When the band of the Si-O stretch of OH bonded to Si (mixed with the bend of OH bonded to Si; the lower in wavenumber of 2 such; 2 modes per cell) at the reacting site after the step O-H* + SiMe3(OEt) → O-SiMe2(OEt)* + CH4 on α-cristobalite SiO2(101) surface with 4.9 single silanol groups per nm² (1.6 nm² per periodic cell) is calculated with r2SCAN+rVV10 (remark: not checked against measurements; the product may have lower forms), the out-of-plane IR intensity per cell is 210 km/mol.
When the band of the bend of SiH bonded to three Ru (mixed with the antisymmetric stretch of H bonded to Ru and Si; symmetric stretch of H bonded to Ru and Si; the highest in wavenumber of 3 such; one mode per cell) at the reacting site before the step Cl* + SiH3* → SiH3Cl (earlier: SiH3Cl dissociates at its bond to Cl) on bare Ru(0001) (1.0 nm² cell) is calculated with PBEsol (remark: not checked against measurements), the out-of-plane IR intensity per cell is 1.8 km/mol.
When the band of the antisymmetric Al-O stretch of OH bonded to three Al (mixed with the skeletal bend at Al bonded to six O; one mode per cell) at the reacting site after the step O-SiMe3* + AlMe3 → O-AlMe2* + SiMe4 (earlier: SiMe3(NMe2) binds at O-H and loses NMe2 as HNMe2) on (0001)-oriented α-Al2O3 with a hydroxylated surface (15.3 bridging OH sites/nm²) (1.4 nm² per periodic cell) is calculated with PBEsol (remark: not checked against measurements; the product may have lower forms; less sure, as it couples to atoms that were held), the out-of-plane IR intensity per cell is 6.6 km/mol.
When the band of the antisymmetric Si-N stretch of N bonded to Hf and two Si (one mode per cell) at the reacting site after the step N-H* + HfCl4 → N-HfCl3* + HCl on NH2/NH-terminated β-Si3N4(0001) (6.0 NH2 nm⁻², 6.0 NH nm⁻²) (1.5 nm² per periodic cell) is calculated with rev-vdW-DF2 (remark: not checked against measurements; the product may have lower forms), the out-of-plane IR intensity per cell is 53 km/mol.
When the band of the bend of SH bonded to Hf and Zn (the 3rd highest in wavenumber of 4 such; one mode per cell) at the reacting site after the step S-H* + HfCl4 → S-HfCl3* + HCl on one-third dissociated H2S monolayer on zinc-blende ZnS(110) (one molecule per surface Zn, fragments SH and H) (1.2 nm² per periodic cell) is calculated with PBEsol (remark: not checked against measurements; the product may have lower forms; rough, from few k-points), the infrared intensity per cell, sum of the two in-plane polarizations is 16 km/mol.
When the band of the skeletal bend at C bonded to two C, Co and N (mixed with the Co-C stretch of C bonded to two C, Co and N; the highest in wavenumber of 3 such; one mode per cell) at the reacting site after the step aniline → NHPh* + H* (aniline dissociates at a bond to H) on clean Co(0001) surface (0.8 nm² per periodic cell) is calculated with PBEsol (remark: not checked against measurements; the product may have lower forms), the out-of-plane IR intensity per cell is 0.0 km/mol.
We ran PBEsol on the band of the Ge-S stretch of SH bonded to Ge (2 modes per cell) at the reacting site before the step S-H* + SiMe3(NMe2) → S-SiMe3* + HNMe2 on Ge(100)-(2×1), with one SH and one H on each dimer, and every SH on the same side of the row (1.3 nm² cell) (remark: not checked against measurements) and found that its out-of-plane IR intensity per cell is 9.5 km/mol.
We ran PBEsol on the band of the Hf-O stretch of O bonded to Hf and Si (mixed with the motion of the slab's own bonds; one mode per cell) at the reacting site after the step O-H* + HfCl4 → O-HfCl3* + HCl on fully OH-passivated Si(111) (one group on each first-layer atom) (1.2 nm² per periodic cell) (remark: not checked against measurements; an idealized termination; the product may have lower forms) and found that its out-of-plane IR intensity per cell is 2.5 km/mol.
When the band of the symmetric Ru-C stretch of CH2 bonded to C and Ru (one mode per cell) at the reacting site after the step Ru(dmbd)(CO)3 → Ru(dmbd)(CO)2* + CO* (dmbd = 2,3-dimethylbutadiene) on bare Mo(110) (1.1 nm² cell) is calculated with r2SCAN+rVV10 (remark: not checked against measurements; the product may have lower forms), the out-of-plane IR intensity per cell is 1.6 km/mol.
When the band of the Ga-N stretch of NH2 bonded to Ga and Hf (mixed with the Ga-N stretch of NH bonded to Ga and Hf; Hf-N stretch of NH bonded to Ga and Hf; one mode per cell) at the reacting site after the step N-H* + HfCl4 → N-HfCl3* + HCl on GaN(10-10), with one NH2 on each top Ga and one H on each top N (1.0 nm² cell) is calculated with PBEsol (remark: not checked against measurements; the product may have lower forms), the out-of-plane IR intensity per cell is 14 km/mol.
When the band of the Ga-O stretch of OH bonded to Ga (mixed with the bend of OH bonded to two Zn; the lower in wavenumber of 2 such; 2 modes per cell) at the reacting site before the step O-H* + MoO2Cl2 → O-MoO2Cl* + HCl on amorphous InGaZnO4 with 6.9 OH per nm² (1.2 nm² cell) is calculated with rev-vdW-DF2 (remark: not checked against measurements; one small patch, and a learned potential made the glass), the out-of-plane IR intensity per cell is 12 km/mol.
We ran PBEsol on the band of the antisymmetric Hf-O stretch of OH bonded to two Hf (4 modes per cell) on monoclinic HfO2(001) after amination, bearing bridging NH2 at 3.8 nm⁻² and bridging OH at 3.8 nm⁻² (1.1 nm² per periodic cell) (remark: not checked against measurements; less sure, as it couples to atoms that were held; rough, from few k-points) and found that its infrared intensity per cell, sum of the two in-plane polarizations is 1600 km/mol.
When the band of the bend of OH bonded to Ti (mixed with the Ti-O stretch of OH bonded to Ti; the 2nd highest in wavenumber of 4 such; 2 modes per cell) on anatase (001) surface of TiO2, hydroxylated with 4.7 terminal OH per nm² (1.3 nm² per periodic cell) is calculated with rev-vdW-DF2 (remark: not checked against measurements; the real surface's full reconstruction is left out), the out-of-plane IR intensity per cell is 21 km/mol.
We ran PBEsol on the band of the umbrella of CH3 bonded to N (2 modes per cell) at the reacting site after the step SiMe3* → SiMe2* + Me* (earlier: SiMe3(NMe2) dissociates at its bond to NMe2) on clean Al(111) surface (1.1 nm² per periodic cell) (remark: not checked against measurements; the product may have lower forms) and found that its out-of-plane IR intensity per cell is 0.1 km/mol.
When the band of the rock of NH2 bonded to Al (mixed with the wag of NH2 bonded to Al; the lower in wavenumber of 2 such; one mode per cell) at the reacting site after the step N-H* + Hf(NMe2)4 → N-Hf(NMe2)3* + HNMe2 on NH2/H-terminated AlN(10-10) (one NH2 on each surface Al, one H on each surface N) (0.9 nm² per periodic cell) is calculated with PBEsol (remark: not checked against measurements; the product may have lower forms; less sure, as it couples to atoms that were held), the out-of-plane IR intensity per cell is 0.4 km/mol.